r²SCAN+rVV10 predicts that the (100) surface of Ag₃BiTe₄ [C2/m] has a surface energy of 0.43 J m⁻².
r²SCAN+rVV10 gives Mn2Pd5Au5 [C2/m] a G of 53 GPa and a Young's modulus (Y) of 144 GPa.
DFT-r2SCAN predicts that Ni₇Pt₅ [P2] has a crystallographic density Dx of 14.91 g/cm^3, a formation energy ΔEcp relative to the most competing phases of 23 meV/atom, an E_coh of 5.18 eV/atom and a Fermi-level density of states of 0.78 per eV per atom.
DFT-r2SCAN gives Hf₁₆Ti₁₆C₃₂O [R3m] (spin-paired calculation) a crystallographic density Dx of 9.08 g/cm^3, an E_coh of 7.45 eV/atom and a Fermi-level density of states of 0.151 per eV per atom.